First-principles data

the reaction SiF3I* → SiF2I* + F* on Si/Ti-terminated C54-TiSi2(131) (axes a < b < c) / rev-vdW-DF2 (remark: this method missed its lab check; DFT didn't follow the whole path) / reaction barrier measured from the adsorbed reactant: 0.44 eV / E$_{TS}$ relative to the gas-phase reactant: -0.43 eV
clean copper (111) surface, tetrakis(tert-butoxo)hafnium adsorbed on a full inhibitor layer of 3-hexyne (bound by hexyne → C6H9* + ½ H2; 2.7 per nm²), lateral cell area: 1.48 nm² / optB88-vdW//r2SCAN+rVV10 (remark: not checked against measurements; the inhibitors move aside, over an unknown barrier) / molecular E$_{ads}$, negative for exothermic adsorption: -1.38 eV
gas-phase reaction BH3(NH2Me) → BH3 + MeNH2 / PBE0-D3(BJ) / B-N bond length to the leaving ligand in the reactant: 1.624 Å / summed Wiberg-Mayer bond order to the departing ligand: 0.74 / relaxed force constant of the dissociating bond: 212 N/m / q$_{Bader}$(LG), reactant (LG = leaving group): 0.07 e / vertical bond dissociation energy, electronic energy only: 229 kJ mol⁻¹
gas-phase dissociative ionization e⁻ + AlMe(SMe) → Al(SMe) + CH3⁺ + 2 e⁻ / PBE0-D3(BJ)//ωB97X-D3(BJ) (remark: not checked against measurements) / thermodynamic threshold energy at 0 K: 11.81 eV
bare RuAl(110), surface Ru atom (bonded to 6 Al and 4 Ru, and to C and O of the adsorbate; level with the adsorbate-free surface's top heavy atom) beside intact adsorbed acetone, coverage 1.00 per nm² / PBEsol ΔSCF on r2SCAN+rVV10 geometries (remark: its lab check passed, but had no case like this; its calibration, in a metal, may not carry over) / Fermi-referenced Ru 3d5/2 XPS binding energy calibrated to a single measured peak: 279.16 eV
cyclo[C(CHC)CHCHCHCH] adsorbed on Rh(111) precovered with 4.0 CO per nm², 1.01 nm² cell / rev-vdW-DF2 (remark: this method missed its lab check on clean surfaces) / reaction energy of formation from gaseous CH$_{4}$ and gaseous H$_{2}$: 5.86 eV / adsorption energy difference from the bare surface (positive if weaker): -0.19 eV
the gas-phase dissociative ionization e⁻ + Si(tBu)F2 → Si(tBu)F + F⁺ + 2 e⁻ / r2SCAN-D4//ωB97X-D3(BJ) (remark: not checked against measurements) / thermodynamic threshold energy at 0 K: 23.04 eV
F on O's site in amorphous In-Ga-Zn oxide (In:Ga:Zn = 3:2:1), mean over sites, Fermi level at the conduction band minimum, against ½F2 and ½O2 / DFT-r2SCAN (remark: a learned potential made the glass; not checked against measurements; some of its traps are shallow in r2SCAN, and may ionise in a larger cell) / E$_{form}$, charge state -1: 0.76 eV
gaseous iPrCp⁺, singlet, rearranged, cation of: isopropylcyclopentadienyl radical / ωB97X-D3(BJ) / zero point energy (ZPE): 4.561 eV
dissociation of adsorbed cyclo[CH$_{2}$CH$_{2}$CHCHCH] into adsorbed CpH and H on the Co/Si-terminated CoSi(100) surface / RPBE//rev-vdW-DF2 / reaction barrier measured from the adsorbed reactant: 1.14 eV
a-Si$_{3}$N$_{4}$ with 4.3 NH$_{2}$/nm² and 4.3 NH/nm², reaction Ru(tmm)(CO)3 → Ru(tmm)(CO)2* + CO (Ru(tmm)(CO)3 = tricarbonyl(trimethylenemethane)ruthenium) at a full inhibitor layer of pivalic acid (bound by tBuCOOH + NH2* → C5H9O2* + NH3; 3.4 per nm²), less one molecule per cell,, 10 Pa gas pressure, 1.16 nm² cell / transition-state theory on r2SCAN+rVV10 (remark: not checked against measurements; an unconfirmed saddle; its edge-sharing tetrahedra may be unusually reactive; one patch of a glass that a learned potential made; the slab has a lower form; with estimated vibrations) / log10 of the net turnover frequency in s⁻¹ at 150 °C, neglecting competing reactions: -25.4 / log10 of the net turnover frequency in s⁻¹ at 250 °C, neglecting competing reactions: -20.6 / log10 of the net turnover frequency in s⁻¹ at 350 °C, neglecting competing reactions: -17.3
the reactant complex of the gas-phase ligand exchange MoHCp(CO)3 + AlH3 → MoH2(CO)3 + AlH2Cp, singlet / r2SCAN-D4//ωB97X-D3(BJ) (remark: not checked against measurements) / ΔH(298 K) relative to separated reactants: -44.3 kJ mol⁻¹
the gas-phase dissociation SnMe3(SMe) → SnMe2(SMe) + CH3 / ωB97M-V//ωB97X-D3(BJ) (remark: not checked against measurements) / energy required to break the bond at T = 0 K: 2.90 eV
a Ga dangling bond (backed by three N) near the interface of SiO2 on the polar faces of Al0.25Ga0.75N, 0.6 Å into the Al0.25Ga0.75N from interface 1, the metal face, (0001), of Al0.25Ga0.75N against SiO2, total charge 0, reaction: Ga• + H2 → Ga-H + H / r2SCAN+rVV10 + transition-state theory with a kT/h prefactor (remark: one path at one site in one model; the H2 is bound to the site; the released atom ends up bonded, not free; not checked against measurements) / log10 of the ZPE-corrected forward rate constant in s⁻¹ at 125 °C: -0.5 / log10 of the ZPE-corrected forward rate constant in s⁻¹ at 400 °C: 5.2 / log10 k$_{r}$ (s⁻¹, ZPE-corrected, T = 125 °C): 2.2 / log10 k$_{r}$ (s⁻¹, ZPE-corrected, T = 400 °C): 6.8
gas-phase reaction Al(MeCp) → Al + MeCp / a collision-limit estimate on PBE0-D3(BJ) with Lindemann falloff (remark: not checked against measurements) / lg(k$_{upper}$ / s⁻¹) at 300 °C, 100 Pa of N$_{2}$: -17.0
near-interfacial interstitial H in a stack of nitrided SiO$_{2}$ on the polar faces of 4H-SiC, nitrided SiO$_{2}$/4H-SiC(0001) interface 1 (Si face), 1.9 Å into the a-SiO$_{2}$, bound to 1 N in the +1 charge state and 1 Si in the -1 state / TASK (remark: one site in one model; shallow levels aren't counted) / stable charge state q at E$_{F}$ = E$_{V}$ (4H-SiC): 1 e / equilibrium defect charge with E$_{F}$ aligned to the bottom of the conduction band of 4H-SiC: -1 e
dissociative electron ionisation of an isolated GaCl(OH$_{2}$) molecule into Ga(OH$_{2}$)⁺, atomic chlorine and 2 outgoing electrons / CCSD(T)//ωB97X-D3(BJ) (remark: not checked against measurements) / thermodynamic threshold energy at 0 K: 9.94 eV
gaseous IrH2⁺, triplet, cation of: iridium dihydride / B2GP-PLYP-D3(BJ)//ωB97X-D3(BJ) (remark: the singlet is spin-contaminated, so the true gap is probably about twice this) / singlet–triplet electronic energy gap (E$_{S}$ − E$_{T}$): 0.30 eV
gas-phase dissociation Si(vinyl)3⁻ → Si(vinyl)2⁻ + C2H3 / ωB97M-V//ωB97X-D3(BJ) (remark: not checked against measurements) / D(0 K): 3.32 eV
the gas-phase reaction Bi(OEt)3 + NH3 → Bi(NH2)(OEt)2 + EtOH / ωB97M(2)//PBE0-D3(BJ) (remark: not checked against measurements; the saddle lies below the separated products; the barrier from the reactants' complex may be much higher) / enthalpy of activation at 298 K (one step, relative to separated reactants): 37.9 kJ mol⁻¹
(0001)-oriented α-Al$_{2}$O$_{3}$ with a hydroxylated surface (15.3 bridging OH sites/nm²), band of the O-H stretch of OH bonded to two Al (the higher in wavenumber of 2 such; 3 modes per cell) at the reacting site before the step O-H* + SiMe2(NMe2)2 → O-SiMe2(NMe2)* + HNMe2, lateral cell size 1.4 nm² / r2SCAN+rVV10 / avg. bond length (stretching bonds): 0.957 Å / interatomic force constant along the bond axis, from the Cartesian Hessian: 51.1 eV/Å²
trimolybdenum silicide (Mo$_{3}$Si) (space group Pm-3n, no. 223), hydrogen trapped by the molybdenum vacancy, 3 Mo and 1 Si around the hydrogen atom / r2SCAN+rVV10 on rescaled r2SCAN geometries (remark: not checked against measurements) / binding energy of interstitial hydrogen to the vacancy excluding ZPE (positive for attraction): 1.06 eV / H–vacancy binding energy (relative to interstitial H, positive for attraction, with r2SCAN ZPE correction): 1.12 eV
rocksalt MgO/CaO (001) superlattice, 1 and 1 cation planes in turn, stress-free, space group P4/mmm, pseudocubic axes a ≤ b, single domain at 0 K and fixed strain / DFT (LDA) (remark: not checked against measurements; r2SCAN+rVV10 misses the rise in permittivity seen in real (Be,Mg)O films) / cross-plane relative permittivity ε$_{r}$ between applied fields of ±1 MV/cm: 35.5 / dielectric polarisation induced along the layer normal by a 1 MV cm⁻¹ field: 3.06 μC/cm2 / dielectric energy density under a field of 1 MV/cm applied normal to the layers: 1.50 J/cm³
wurtzite-structure GaN containing 4.17 at.% beryllium and 4.17 at.% tin relative to total cations, relaxed lattice parameters and positions (zero stress), one Ga$_{44}$Be$_{2}$Sn$_{2}$N$_{48}$ SQS, no configurational averaging / DFT-HSE06 (remark: not checked against measurements) / longitudinal acoustic velocity along c (open circuit): 8.10 km s⁻¹
amorphous multicomponent oxide with In, Ga and Zn cations in a mole ratio of 2:2:1, Ga atom (bonded to 4 O at 1.82 to 1.91 Å) (the lower in coupling of 2 such), melt-quench model no. 6, without defects / HSE06 on r2SCAN geometries (remark: such values missed their lab check; a learned potential made the glass) / ⁷¹Ga QCC (C_Q): 19.3 MHz
Cl interstitial in amorphous In-Ga-Zn-O (In:Ga:Zn = 2:3:1), at a site where it rests at charge -1 as a chloride ion, with Cl bonded to In at 2.62 Å, Ga at 2.66 Å, In at 2.69 Å, In at 2.72 Å, Fermi level at the conduction band minimum, against ½Cl2 / HSE06 (relaxed in HSE06) (remark: a learned potential made the glass; not checked against measurements; one site in one model) / E$_{form}$, charge state -1: -0.98 eV
indium phosphide (InP), substitutional Cu on the In site, lowest formation energy configuration for each q / DFT-r2SCAN / charge-state transition level (1-/2-) referenced to the VBM: 0.54 eV / pressure coefficient of the (-1/-2) charge transition level with respect to the valence band edge: 5 meV/GPa / linear pressure coefficient of E$_{CBM}$ − ε(-1/-2): 81 meV/GPa
decomposition of AlH(CH$_{3}$)$_{2}$* to AlH(CH$_{3}$)* + CH$_{3}$* on the (111) face of Al$_{3}$Sc terminated by both aluminum and scandium and carrying 16.4 Al adatoms per square nanometer, simulation cell of 1.16 nm² in the surface plane / r2SCAN+rVV10//rev-vdW-DF2 (remark: the same calculation in rev-vdW-DF2 missed its lab check on clean surfaces' barriers; the surface itself rearranges; the layer rearranges into a lower form than its reference; an adsorbed state may be short-lived; counts from the reactant's rearranged layer) / reaction barrier measured from the adsorbed reactant: 0.40 eV
B4C (space group Cm), H on C's site, on the 2a site with 4 B neighbours at a mean 1.56 Å / DFT-HSE06 (remark: this method missed its lab check on levels) / ZPL of the conduction-band-to-defect transition (initial charge state 0): 2.87 eV / Franck-Condon shift d$_{FC}$ for capture of an electron by a center of charge 0: 0.61 eV / mean phonon energy of the q → q − 1 electron-capture transition with q = 0: 86 meV / lower bound on the electron–phonon coupling strength (Huang–Rhys S) for electron capture at defect charge 0: 7.1 / classical CC-diagram barrier to nonradiative electron trapping by a defect of charge 0: 2.11 eV / PL peak position for radiative electron capture by the 0 charge state: 2.27 eV
B-Ta2O5 (space group C2/c), interstitial Si, in the growth that favours it most, with chemical potentials relative to the elements of -0.85 eV for Si / r2SCAN with HSE06 band edges + a polaron self-interaction correction (remark: a lower state may be missing; not checked against measurements) / defect formation energy at the valence band maximum (q = +3): -9.44 eV
the aqueous cleavage of the Si-C bond of Si(OSiH3)3-CH3 (a cluster model of a low-k organosilicate) by acid hydrolysis with H3O⁺, 3 further explicit waters, etchant at 1 mol/L, direct path with no adduct / r2SCAN-D4/SMD//B3LYP-D4 (remark: this method missed its lab check; probably too high, as the hydronium must stay beside the bond) / Δ‡G at 25 °C (greatest increase from the reactants or any preceding local minimum): 191.1 kJ mol⁻¹ / log10 of the pseudo-first-order Eyring rate constant per bond in s⁻¹ at 25 °C and 1 mol/L etchant: -20.7
hydroxylated MgO(111), with 13.1 bridging OH per nm², Ti atom (bonded to 4 Cl, and to O of the surface) of intact adsorbed TiCl4, coverage 1.09 per nm² / PBEsol ΔSCF on r2SCAN+rVV10 geometries (remark: not checked against measurements; a bond of the surface opens; less sure, as electrons probably drifted into a level that the hole pulls down; less sure for a transition metal in a compound) / Ti 2p3/2 core-level shift with respect to Ti bound to 4 Cl atoms in gaseous TiCl$_{4}$: -4.53 eV